DFT results

With DFT-r2SCAN, we obtain for cubic SrTiO3 (Pm-3m) containing 1.0×10²¹ cm⁻³ substitutional Hf on Ti sites (6.25% site fraction) (periodic array of neutral dopants, at the undoped r2SCAN lattice, site symmetry m-3m) (remark: not checked against measurements; forms that distort the whole host were lower) a mean NN distance d_NN of Hf of 2.021 Å, a shift of Hf away from its nominal lattice site of 0.00 Å and an avg. NN bond length of the replaced host atom (undoped) of 1.953 Å.